DFT results

YSi (Cmcm), randomly placed Si vacancies, 6.2 per 100 lattice sites, or 12% of the Si sites, begun with parallel moments; LDA on PBEsol geometries (remark: relaxed without spin); average local moment magnitude 0.00 Bohr magnetons; largest local magnetic moment magnitude 0.00 Bohr magnetons
Ti5Si3 (P63/mcm), randomly placed Si vacancies, 6.2 per 100 lattice sites, or 17% of the Si sites, begun with parallel moments; r2SCAN on PBEsol geometries (remark: some moments ended antiparallel, which may not be the lowest order; this functional tends to overestimate metals' moments; relaxed without spin); average local moment magnitude 0.12 Bohr magnetons; largest local magnetic moment magnitude 1.04 Bohr magnetons
CoSi (P213, cubic), randomly distributed Si vacancies, 6.2 per 100 lattice sites, or 12% of the Si sites, begun with parallel moments; LDA on PBEsol geometries (remark: not fully relaxed); average local moment magnitude 0.01 Bohr magnetons; largest local magnetic moment magnitude 0.71 Bohr magnetons
CoSi2 (Fm-3m, cubic), C atoms randomly occupying interstitial sites, 12.1 per 100 lattice sites, begun on the site that a DFT search chose, begun with parallel moments; DFT-PBEsol (remark: the interstitials may not be on their most stable site; many defects may have changed form on relaxing; some light atoms bonded to each other; not fully relaxed); average local moment magnitude 0.00 Bohr magnetons; largest local magnetic moment magnitude 0.00 Bohr magnetons
ScAl (Pm-3m, cubic), disorder due to antisite defects, long-range order parameter 0.75, where 1 is ordered and 0 random, begun with parallel moments; DFT-PBEsol (remark: relaxed without spin); average local moment magnitude 0.00 Bohr magnetons; largest local magnetic moment magnitude 0.05 Bohr magnetons